First-principles data

Within r2SCAN+rVV10, Bi1 Lu1 Na2 Te4 [No. 166] is found to have a magnetic moment of 0.00 μB/atom. Within r2SCAN+rVV10, a (0001) slab of Ar1 Xe35 [No. 187] is found to have a surface energy of 0.08 J/m2. As1 Ir1 Zr1 [No. 186] was studied in r2SCAN meta-GGA, where its volume equals 18.9 Å³/atom. Pt1 Sb1 Tl1 [No. 216] was studied in r2SCAN+rVV10, where its formation energy equals -0.16 eV/atom. Within r2SCAN meta-GGA, Ag2 Be1 O4 Si1 [No. 7] is found to have a volume of 11.2 Å³/atom. Ba1 O8 P2 V1 [No. 12] was studied in r2SCAN+U, where its magnetic moment equals 0.00 μB/atom. Within r2SCAN with independent particles and HSE06's gap, at long wavelengths, Ca3 Cu1 Li8 N12 P3 Sr3 [No. 4] (gap: HSE06, wavelength: 589, thickness: 500) is found to have a long-wave refractive index by independent particles of 2.12 and a long-wave birefringence by independent particles of 0.076. W3Ir2Pt3 [Amm2] was studied in r2SCAN meta-GGA, where its bulk modulus equals 334 GPa.